Calculated properties

A surface Ru atom (bonded to H and 9 Ru, and to Si of the adsorbate; 0.1 Å above the adsorbate-free surface's top heavy atom; one of 2 alike) beside reacted SiH2(NHtBu)2 (split into C8H21N2Si (on Ru) and H (on Ru)) on bare (0001)-oriented ruthenium surface (θ = 0.63 nm⁻²) was studied in r²SCAN on r²SCAN+rVV10 geometries (remark: other products may be lower), where its Bader charge of Ru (ground state) equals -0.25 e, its Bader charge of Ru (with the core hole, counting its charge) equals -0.52 e and its range of the initial-state Ru 3d5/2 shifts over the like atoms (highest less lowest) equals 0.11 eV.